DFT results

[DFT (PBE)] hexagonal Sc5CoSb3 in P63/mcm: formation energy per atom = -0.75 eV per atom
[DFT (PBEsol)] hexagonal WTiSe2Te2 in P-6m2 (remark: doubtful: it includes the strain energy of another functional's geometry): formation energy per atom = -0.56 eV per atom
[DFT (PBEsol)] trigonal Pt2HgS3 in P-3m1: formation energy per atom = -0.42 eV per atom
[DFT-LDA] HfTiSi4 in Amm2 (remark: doubtful: it includes the strain energy of another functional's geometry): formation energy per atom = -0.68 eV per atom